- α-In₂Se₃-like monolayer In₂S₃, at -2% biaxial strain, relaxed from a polar start, fourfold metal below and sixfold above: HSE06 on r2SCAN+rVV10 geometries (remark: not checked against measurements; another form is lower than the polar one) out-of-plane 2D polarization (positive upward) -15.28 pC/m, electrostatic potential step (vacuum above minus below) -1.726 V
- an α-In2Se3-type monolayer of In2Se3, at +2% biaxial strain, relaxed from a polar start, fourfold metal below and sixfold above: HSE06 on r2SCAN+rVV10 geometries (remark: not checked against measurements) out-of-plane 2D polarization (positive upward) -12.00 pC/m, electrostatic potential step (vacuum above minus below) -1.355 V